Ba5Sb3 (P63/mcm): theory against experiment

### Lattice constant c
| source | value | notes |
|---|---|---|
| lab | 7.73 Å | Mn5Si3 type, X-ray diffraction |
| r2SCAN | 7.866 Å | calculated |

### Lattice constant a
| source | value | notes |
|---|---|---|
| lab | 9.97 Å | Mn5Si3 type, X-ray diffraction |
| r2SCAN | 10.12 Å | calculated |

### Density
| source | value | notes |
|---|---|---|
| lab | 5.25 g/cm³ | Mn5Si3 type, X-ray diffraction |
| r2SCAN | 5.03 g/cm³ | calculated |
| r²SCAN+rVV10 | 5.14 g/cm³ | calculated |